Within mTASK, the ordered Ti2In0.5Ga0.5(100) surface (C2/m) (thickness t = 13.5 Å) is found to have a work function of 2.85 eV.
Within r2SCAN+rVV10, the Fe6Nb7 μ phase(10-11) surface (thickness t = 8.4 Å) is found to have a work function of 4.10 eV.